Computed values

Within r2SCAN+rVV10, the reaction Ru(tmm)(CO)3 → Ru(tmm)(CO)2* + CO (Ru(tmm)(CO)3 = tricarbonyl(trimethylenemethane)ruthenium) on bare amorphous HfO2 (1.19 nm² cell) (remark: one patch of a glass that a learned potential made) is found to have a dTS(Ru–O) of the bond formed in the reaction of 2.65 Å, a dTS(Ru–C) of the bond cleaved in the reaction of 2.48 Å and a lower bound on the magnitude of the imaginary vibrational frequency at the transition state of 178 cm^-1.
The reaction Ru(dmbd)(CO)3 → Ru(dmbd)(CO)2* + CO (Ru(dmbd)(CO)3 = tricarbonyl(2,3-dimethylbutadiene)ruthenium) on amorphous Si₂N₂O substrate exposing 1.7 NH₂, 3.4 OH and 3.4 NH sites per square nanometer (slab cell with a surface area of 1.18 nm²) was studied in r2SCAN+rVV10 (remark: one patch of a glass that a learned potential made; the slab has a lower form), where its dTS(Ru–O) of the bond formed in the reaction equals 2.65 Å, its dTS(Ru–C) of the bond cleaved in the reaction equals 2.49 Å, its lower bound on the magnitude of the imaginary vibrational frequency at the transition state equals 86 cm^-1 and its zero-point energy of the transition state less that of the separated reactants equals -0.03 eV.